crystal; space group; functional; result
LiFeS2; Cm; r2SCAN meta-GGA; "D_calc 2.66 g/cm³; energy relative to competing phases 96 meV/atom; cohesive energy (E_coh) 3.86 eV per atom"
LiMoF4; P-1; DFT (PBE); "D_calc 4.09 g/cm³; energy relative to competing phases 27 meV/atom; cohesive energy (E_coh) 4.59 eV per atom"
U4CrSi3; I4/mcm; r2SCAN meta-GGA; "D_calc 11.48 g/cm³; cohesive energy (E_coh) 5.24 eV per atom; total density of states (TDOS) at EF 0.83 per eV per atom"
Ba2HfZrO6; Fm-3m; r2SCAN+U; "D_calc 7.22 g/cm³; energy relative to competing phases 0 meV/atom"